## pristine InAs(110), etch step *InBr2 + HBr(g) → *InBr2-Br + H (on 1 Br) (HBr splitting its H-Br bond; once the site has reacted with 2 HBr), simulation box with 1.57 nm² in-plane area
r2SCAN+rVV10 results
remark: its k-points omit Γ, so the gap may be too wide; the reference surface relaxed to a lower form; the site starts with other ligands than the equation's
calculated gap of the thin slab with its surface states (before the step): 1.71 eV